DFT results

We ran LDA on InGaAlSb3 (P3m1) (remark: doubtful: it includes the strain energy of another functional's geometry) and found that its E_f is -0.11 eV per atom.
When the (10-10) Sn2AuNi surface (P-3m1) (t_film = 10.9 Å) is calculated with GGA-PBEsol (remark: doubtful: it includes the strain energy of another functional's geometry), the E_surf is 0.97 J/m^2.
When GaBP2 (P3m1) is calculated with PET-MAD-S 1.6 (machine-learned potential), the bulk modulus is 112 GPa.
When the (001) monoclinic silver(I) carbonate surface (t_film = 5.0 Å) is calculated with HSE06@PBE, the E_vac − E_CBM is 4.03 eV.
When TaLu2AsO8 (Cm) is calculated with MACE-MPA-0 (machine-learned potential), the Debye temperature from elastic constants is 442.0 K.
When the (11-20) GaScMgO4 surface (R3m) (t_film = 4.9 Å) is calculated with MACE-MPA-0 (machine-learned potential), the E_surf is 1.19 J/m^2.
When the (11-20) AlBNP surface (P3m1) (t_film = 7.9 Å) is calculated with GGA-PBE, the E_vac − E_CBM is 3.50 eV.
When rutile titania (P4_2/mnm) is calculated with HSEsol, the calculated E_g^dir is 3.336 eV. As measured, TiO2 (P42/mnm) has a smallest direct gap of 3.2 eV (rutile).